First-principles data

Calculations on C6H8N2 (P21/c) with r2SCAN+rVV10 shifted to the HSE06 gap yield a refractive index at 589 nm (along b) of 1.71, a refractive index at 589 nm (at 6° from a) of 1.72 and a refractive index at 589 nm (nearly perpendicular to the ab plane) of 1.84.